rev-vdW-DF2 gives Ir(211) with adsorbed cyclo-CCCH2CH2CH(O)CCHCH2 a shortest bond from adsorbate O to surface Ir of 1.96 Å, a shortest bond from adsorbate C to surface Ir of 2.05 Å, a O-C bond length within the adsorbate of 1.44 Å and a longest C-C bond length within the adsorbate of 1.56 Å.